Calculated properties

Task: estimate the HSE06 on r²SCAN geometries result for an In atom (bonded to 5 O; 3.69 Å from the defect) (the higher in coupling of 2 such) at an O vacancy holding one H (charge -1; as H on metal; the missing O was bonded to 1 In and 3 Zn; nearest metals Zn at 1.5 Å, Zn at 1.7 Å, Zn at 1.8 Å, Zn at 2.6 Å and Zn at 2.9 Å) in a-In-Zn-O (cation ratio In:Zn = 1:3) (remark: such values missed their lab check, which had only other elements; a learned potential made the glass; metals trap two of the electrons, and in HSE06 such forms are almost never as stable as charge +1).
Answer: ¹¹⁵In quadrupolar coupling constant C_Q 290 MHz

Q: What does LAK on r²SCAN geometries give for an In atom (bonded to 6 O; 3.94 Å from the defect) at an O vacancy (charge +2; the missing O was bonded to 2 Ga and 1 Zn; nearest metals Ga at 2.1 Å, Ga at 2.7 Å, Zn at 2.7 Å, Ga at 3.4 Å and Zn at 3.9 Å) in a-InGaZnO4 (cooling rate 270 K/ps) (remark: such values missed their lab check, which had only other elements; a learned potential made the glass)?
A: The ¹¹⁵In quadrupolar coupling constant C_Q is 241 MHz.

Q: What does DFT-r2SCAN give for an In atom (with a share of the trapped electrons; neighbours O at 2.11, 2.17, 2.28, 2.28 and 2.46 Å; nearest metal Ga at 2.81 Å; 2.15 Å from the defect) at an O vacancy (charge 0; the missing O was bonded to 1 In and 3 Ga; nearest metals Ga at 1.3 Å, In at 2.2 Å, Ga at 2.4 Å, Ga at 3.0 Å and In at 3.5 Å) in a-In-Ga-O (cation ratio In:Ga = 1:5) (remark: such values missed their lab check, which had only other elements; a learned potential made the glass)?
A: The ¹¹⁵In quadrupolar coupling constant C_Q is 251 MHz and the ηQ is 0.47.

Task: estimate the HSE06 on r²SCAN geometries result for an In atom (bonded to 6 O; to 5 O without the defect; 2.95 Å from the defect) at interstitial H (charge +1; as a hydroxyl; nearest metals Zn at 2.4 Å, In at 2.5 Å, Ga at 2.6 Å, Ga at 2.9 Å and In at 2.9 Å) in In-Ga-Zn oxide (amorphous, 3:1:2 metal atomic ratio) (remark: such values missed their lab check, which had only other elements; a learned potential made the glass; includes a lasting rearrangement of the glass).
Answer: ¹¹⁵In quadrupolar coupling constant C_Q -363 MHz